Compound & Case & Method & Remark & Result \\
\hline
O-precovered Ir(211) (9.1 × 10¹⁴ O cm⁻²): H$_2$* → 2 H* & periodic surface cell of 1.09 square nanometres & rev-vdW-DF2 & this method missed its lab check on clean surfaces' barriers; a pose with a barely broken bond is lower; an adsorbed state may be short-lived; the layer has a lower arrangement that the search missed; the search may have missed a lower arrangement of the layer; the saddle is mainly another motion than the bond's breaking & activation energy from the adsorbed reactant 0.12 eV \\
the reaction Ru(C2H5)Cp(CO)2* → RuCp(CO)2* + C2H5* on Ru(0001) precovered with 7.5 CO per nm² & 1.59 nm² cell & optB88-vdW//rev-vdW-DF2 & the same calculation in rev-vdW-DF2 missed its lab check on clean surfaces' barriers & activation energy from the adsorbed reactant 0.58 eV; transition-state level on the energy profile, with the gas-phase reactant as zero -1.71 eV; ΔE$_a$,app (covered − clean), with gas-phase reference states 0.44 eV \\
surface reaction Si(CH$_3$)$_2$(CHCH$_2$)* → Si(CH$_3$)(CHCH$_2$)* + CH$_3$* on θ-phase CuAl$_2$(101) (Al/Cu termination) & - & rev-vdW-DF2 & this method missed its lab check & activation energy from the adsorbed reactant 0.92 eV \\
the reaction Si3H8* → SiH3SiHSiH3* + H* on Si-terminated tetragonal WSi2(112) precovered with 9.6 Si per nm² & 1.24 nm² cell & optB88-vdW//rev-vdW-DF2 & the same calculation in rev-vdW-DF2 missed its lab check on clean surfaces' barriers & activation energy from the adsorbed reactant 0.37 eV; transition-state level on the energy profile, with the gas-phase reactant as zero -0.50 eV \\
reaction Ti(N(CH3)2)2Cl2* → Ti(N(CH3)2)Cl2* + N(CH3)2* on Al-terminated Al3Ti(110) precovered with 7.1 CH3 per nm² & periodic surface cell of 1.4 square nanometres & r2SCAN+rVV10//rev-vdW-DF2 & the same calculation in rev-vdW-DF2 missed its lab check on clean surfaces' barriers; an adsorbed state may be short-lived; the layer has a lower arrangement that the search missed; the layer rearranges into a higher form than its reference, and a lower one may exist; the search may have missed a lower arrangement of the layer; the layer is metastable; only an estimate, as no saddle converged & activation energy from the adsorbed reactant 2.95 eV \\
splitting of surface-bound SiH$_3$Cl into surface-bound SiH$_2$Cl and H on the Co/Si-terminated (100) face of CoSi already carrying 13.7 adsorbed silicon atoms per square nanometer & periodic surface cell of 1.17 square nanometres & optB88-vdW//rev-vdW-DF2 & the same calculation in rev-vdW-DF2 missed its lab check on clean surfaces' barriers & activation energy from the adsorbed reactant 0.65 eV; reverse activation energy relative to the separately adsorbed products 1.64 eV; transition-state level on the energy profile, with the gas-phase reactant as zero 0.22 eV \\
SiHOC(CH$_3$)(CHC(CH$_3$)(O))* → acac* + SiH* on Rh(100) & acac: acetylacetonate & RPBE//rev-vdW-DF2 & the barrier may be too low, as DFT didn't follow the whole path & activation energy from the adsorbed reactant 0.21 eV \\
reaction Mo(CH2CHCH2)Cp(CO)2* → Mo(CH2CHCH2)Cp(CO)* + CO* on Mo(321) precovered with 1.8 (Cp) per nm² & periodic surface cell of 1.67 square nanometres & r2SCAN+rVV10//rev-vdW-DF2 & the same calculation in rev-vdW-DF2 missed its lab check on clean surfaces' barriers; an adsorbate's ring lies on the surface, and has nearly left its metal; it may split as it lands & activation energy from the adsorbed reactant 0.48 eV \\
the reaction Hf(N(CH3)2)3(Cp)* → Hf(CH3NCH2)(N(CH3)2)2(Cp)* + H* on Si-terminated HfSi(210) (axes b < c < a) & - & RPBE//rev-vdW-DF2 & DFT didn't follow the whole path; the reactant is unbound in this method, so this means little & activation energy from the adsorbed reactant 1.45 eV \\
decomposition of SiH$_3$Cl* to SiH$_2$Cl* + H* over silicon-terminated tetragonal MoSi$_2$(112) with preadsorbed molybdenum (19.4 atoms/nm²) & periodic surface cell of 1.24 square nanometres & r2SCAN+rVV10//rev-vdW-DF2 & the same calculation in rev-vdW-DF2 missed its lab check on clean surfaces' barriers; an adsorbed state may be short-lived; it may split as it lands; the path may rise further; only an estimate, as no saddle converged & activation energy from the adsorbed reactant 0.24 eV \\
reaction AlH(acac)* → AlH* + acac* on Al-terminated NiAl(100) & acac: acetylacetonate & optB88-vdW//rev-vdW-DF2 & the same calculation in rev-vdW-DF2 missed its lab check & activation energy from the adsorbed reactant 0.85 eV \\
decomposition of Si$_2$H$_6$* to SiH$_3$SiH$_2$* + H* over silicon-terminated CoSi$_2$(111) with preadsorbed chlorine (9.9 atoms/nm²) & periodic surface cell of 1.12 square nanometres & rev-vdW-DF2 & this method missed its lab check on clean surfaces' barriers; the surface itself rearranges; the layer has a lower arrangement that the search missed; the layer rearranges into a higher form than its reference, and a lower one may exist; may include a further rebuilding of the surface; a lower path may have been missed & activation energy from the adsorbed reactant 1.83 eV \\